HfNi2Cu [Pmmn] | DFT (r2SCAN) | absorption cross section per unit volume of a small sphere in water from 400 to 700 nm 14 μm²/μm³ | absorption cross section per unit volume of a small sphere in water from 700 to 1350 nm 4.7 μm²/μm³
hexagonal HfZrCSe [P6̄m2] | DFT (r2SCAN) | absorption cross section per unit volume of a small sphere in water from 400 to 700 nm 21 μm²/μm³ | absorption cross section per unit volume of a small sphere in water from 700 to 1350 nm 5.4 μm²/μm³